Experimentally, Cr3Si (Pm-3n) has a formation enthalpy of -0.365 eV/atom (cubic).
Task: estimate the SCAN result for A15 trichromium silicide (remark: doubtful: it includes the strain energy of another functional's geometry).
Answer: E_form -0.12 eV per atom

Measurements on AlN (P63mc) find an ionisation energy of 9.5 eV (air-exposed epitaxial film, unchanged after sputter and anneal, synchrotron ARUPS).
Task: estimate the GGA-PBE result for cubic aluminum nitride(110) in F-43m, No. 216 (thickness t = 6.2 Å).
Answer: E_vac − E_VBM 5.72 eV

Q: What does PET-OMat-S (machine-learned potential) give for ZnNiCr4Se8 in F-43m?
A: The E_form is -0.52 eV per atom.

Task: estimate the PBE+D3(BJ) result for a neutral germanium-on-magnesium antisite in antifluorite magnesium germanide in Fm-3m, No. 225 (24-atom simulation cell, Mg-rich chemical potentials) (remark: doubtful: it includes the strain energy of another functional's geometry).
Answer: energy of formation 1.98 eV

In the lab, Sn (I41/amd) shows a mean surface energy of 0.69 J/m².
Q: What does LDA give for the (110) surface of Sn in Fm-3m (8.5 Å film)?
A: The specific surface energy is 0.54 J/m2.

Q: What does GGA-PBE give for Cr2MoB12 in Immm, No. 71?
A: The calculated VBM–CBM gap is 0.00 eV.

Task: estimate the r²SCAN result for a neutral aluminum-on-zinc antisite in ZnInAlS4 in R3m, No. 160 (28-site supercell, all Δμ = 0 relative to the elemental phases) (remark: doubtful: it includes the strain energy of another functional's geometry).
Answer: energy of formation -0.04 eV

Q: What does PBE+D3(BJ) give for a two-dimensional crystal of ZrSnSSe3 in Cm, No. 8 (1-layer-thick film)?
A: The electronic density of states near the Fermi level (within about 0.2 eV) is 0.180 states/eV per atom.

Q: What does GGA-PBE give for Hf4CN2 in I4/mmm?
A: The electronic density of states near the Fermi level (within about 0.4 eV) is 0.420 states/eV per atom.

Task: estimate the GGA-PBE result for HfVO4 in Cmmm, No. 65.
Answer: net spin moment 0.17 μB per atom

Task: estimate the r²SCAN result for HfW(110) in Pm-3m, No. 221 (thickness t = 11.6 Å).
Answer: electronic density of states near the Fermi level (within about 0.2 eV) 1.315 states/eV per atom

Task: estimate the LDA result for a neutral Ge-on-Si antisite in GeSi2C2Sn in I-4m2 (30-atom cell).
Answer: electronic density of states near the Fermi level (within about 0.4 eV) 0.125 states/eV per atom

Task: estimate the GGA-PBE result for Ga3Al3Sb5P in Cm (remark: doubtful: it includes the strain energy of another functional's geometry).
Answer: E_form -0.19 eV per atom

Task: estimate the r2SCAN+rVV10 result for C substituting for N (site 7 of 7) in GaSc4Al2N7 in I4mm (14.3% C) (remark: doubtful).
Answer: net spin magnetization integrated over the cell 0.376 μB and maximum site-projected spin moment 0.126 μB

Q: What does vdW-DF-cx give for a neutral nickel vacancy in nickel(II) oxide in R-3m, No. 166 (28-atom simulation cell, O-rich chemical potentials) (remark: doubtful: it includes the strain energy of another functional's geometry)?
A: The energy of formation is -1.41 eV.

Task: estimate the GGA-PBEsol result for Sc4C3N in Pm-3m, No. 221.
Answer: electronic density of states near the Fermi level (within about 0.4 eV) 0.576 states/eV per atom, highest Γ-point phonon frequency of the simulation cell 493.5 cm^-1 and formation energy referenced to the Fm-3m phases of ScN and ScC 25.87 meV/atom

When the (111) surface of Cu (Fm-3m) is measured, the work function is 4.94 eV (fcc, single crystal, (111) face, photoemission).
Q: What does LDA give for fcc copper(111) (thickness t = 12.4 Å)?
A: The WF is 5.18 eV.

Task: estimate the GGA-PBEsol result for ZrTi2N3(10-10) in P-3m1, No. 164 (thickness t = 8.0 Å).
Answer: mean nearest-neighbour distance 2.017 Å, geometric slab thickness excluding atomic radii 6.770 Å and shortest interatomic distance 1.923 Å

Q: What does GGA-PBE give for Fe3CoNi2(110) in Pmmm, No. 47 (thickness t = 4.1 Å)?
A: The electronic density of states near the Fermi level (within about 0.2 eV) is 0.948 states/eV per atom, the spin polarization around the Fermi energy is -67.33 % and the maximum site-projected spin moment is 2.879 μB.

Task: estimate the r2SCAN+D3(BJ) result for Sn3ZnO4 in Pmm2.
Answer: E_form -1.33 eV per atom

Q: What does r2SCAN+rVV10 give for Y2TiNiO6 in P21/c, No. 14?
A: The maximum site-projected spin moment is 1.637 μB.

Q: What does r2SCAN+D3(BJ) give for a sheet of SnPt2S6 in P-31m (2 layers)?
A: The mean nearest-neighbour distance is 2.408 Å, the thickness excluding van der Waals radii is 8.361 Å and the mean layer spacing is 5.727 Å.

Q: What does GGA-PBEsol give for In2GaTe2Se(11-20) in P3m1, No. 156 (thickness t = 6.3 Å)?
A: The electronic density of states near the Fermi level (within about 0.2 eV) is 0.181 states/eV per atom.

Task: estimate the GGA-PBE result for L12 AgAu3 in Pm-3m, No. 221.
Answer: electronic density of states near the Fermi level (within about 0.4 eV) 0.288 states/eV per atom, unscreened plasma energy averaged over polarisation directions 8.026 eV, directionally averaged resistivity–mean free path product 9.678 10⁻¹⁶ Ω m² and mixing energy relative to Au and Ag in the Fm-3m structure -46.33 meV/atom